Calculated properties

wurtzite AlN co-doped with Mg (8.33% of cation sites) and Zr (8.33% of cation sites), (0001) thin film under +1% biaxial strain, one quasirandom Al40Mg4Zr4N48 supercell by DFT (PBEsol) (remark: the same calculation in r2SCAN+rVV10 missed its lab check) → optical permittivity perpendicular to c 5.00, optical permittivity along c 5.30
gas-phase reaction e + Ir(CO)3 → CO⁺ + Ir(CO)2 + 2e by CCSD(T)//ωB97X-D3(BJ) (remark: not checked against measurements) → thermochemical threshold energy at 0 K 15.32 eV
an isolated pair of neutral Ru and Pb atoms, lowest electronic state found, relative to the separate atoms by scalar-relativistic MP2 (remark: not checked against measurements; lacks spin-orbit coupling, which matters here; less sure, as one determinant describes the pair poorly; far from CCSD(T), as second order isn't enough) → interaction energy (2.2 Å apart) -4.016 eV
F/Al3Ta(110) adlayer system with atomic F on the Al termination, 1.4 nm² surface supercell by RPBE//rev-vdW-DF2 (remark: not checked against measurements; the surface itself rearranges; at best metastable in rev-vdW-DF2; lies above a mixture of thinner and denser layers in rev-vdW-DF2; may be far too high, as forms that rebuild the surface were set aside) → mean formation energy per adsorbate (17.2 per nm², against F2(g)) -3.87 eV
Si(100)-(2×1), with one H on each dimer atom, C atom (in C2H5O; bonded to 2 H, O and C) of reacted MeCHO (turned into C2H5O (with H from the slab, on Si)), coverage 0.85 per nm² by r2SCAN ΔSCF on r2SCAN+rVV10 geometries (remark: not checked against measurements; other products may be lower) → core-level C 1s binding-energy shift (relative to C bonded to H, O and C in gaseous MeCHO) -3.17 eV, initial-state part of the C 1s shift (relative to C bonded to H, O and C in gaseous MeCHO) -0.84 eV, final-state (screening) part of the C 1s shift (relative to C bonded to H, O and C in gaseous MeCHO) -2.33 eV
bixbyite In2O3 in Ia-3, Au on In's site, S6-symmetric In site, charge +2 by DFT (r2SCAN) → displacement of Au from the lattice site 0.00 Å
rutile TaO2 in P42/mnm, r2SCAN structure by DFT (r2SCAN) (remark: the lattice has imaginary phonons at 295 K in one or more functionals) → product ρλ of resistivity and mean free path (constant mean free path, along a) 22.6 ×10⁻¹⁶ Ω m², product ρλ of resistivity and mean free path (constant mean free path, along c) 6.36 ×10⁻¹⁶ Ω m², product ρλ of resistivity and mean free path (constant mean free path, from the conductivity's mean over directions) 12.2 ×10⁻¹⁶ Ω m²
MoO(C2H5)Cl3* dissociation into MoOCl3* and C2H5* on Mo(110) by optB88-vdW//rev-vdW-DF2 (remark: the same calculation in rev-vdW-DF2 missed its lab check; only an estimate, as no saddle converged) → activation barrier from the adsorbed reactant 0.36 eV
Σ29 (520)[001] symmetric tilt grain boundary in fcc Al by DFT (r2SCAN) (remark: this method missed its lab check) → grain boundary energy 0.687 J/m², excess volume per area 0.50 Å
gas-phase dissociative ionization e⁻ + Mo(SiMe3)F5 → Mo(SiMe3)F4⁺ (rearranged) + F + 2 e⁻ by ωB97M-V//ωB97X-D3(BJ) (remark: not checked against measurements; the neutral has a lower form) → thermochemical threshold energy at 0 K 10.32 eV
breakup of the free negative ion HfCl4(PH3)⁻ into HfCl3(PH3) and Cl⁻ fragments by ωB97M-V//ωB97X-D3(BJ) (remark: not checked against measurements) → dissociation energy at 0 K 2.58 eV
SiH2F* → SiHF* + H* step on the Ni-terminated δ-Ni2Si(100) slab (axes b < a < c) by RPBE//rev-vdW-DF2 → activation barrier from the adsorbed reactant 0.30 eV
cubic metallic silver in Fm-3m, migration of a substitutional W impurity atom into a neighboring V_Ag, d = 2.9 Å, Δ(x, y, z) = (0, 0.5, 0.5) in fractional coordinates by PBEsol + a wind-force scattering model (remark: the same calculation in r2SCAN missed its lab check; the functionals differ widely; not relaxed in its magnetic state) → electron-wind coefficient K, the wind's effective charge times the resistivity (negative if pushed along the electron flow) (current along the jump) -853 μΩ cm
alpha-quartz silicon(IV) oxide in P3221, carbon–germanium complex (C_O–Ge_Si), charge 0, spin 1, about C1 symmetry, nucleus: O with 2 Si at 1.61 to 1.62 Å, 2.75 Å from the atom with the most spin by hybrid DFT (HSE06) → net p spin on the atom (in its PAW sphere) 0.022 electrons
In-substituted GaN in the layered hexagonal phase, kept flat, with In at 41.7% cation-site occupancy, zero stress, one Ga28In20N48 special quasirandom structure (SQS) by HSE06 on r2SCAN+rVV10 geometries (remark: this method missed its lab check) → theoretical band gap (counting any defect levels) 1.8 eV
wurtzite AlN with Zn on 8.33% of the cation sites and Sn on 8.33% of the cation sites, stress-free, one quasi-random Al40Zn4Sn4N48 cell by r2SCAN+rVV10 → mean Bader charge of Al 2.50 e, mean Bader charge of Zn 1.09 e, mean Bader charge of Sn 2.04 e, mean Bader charge of N -2.34 e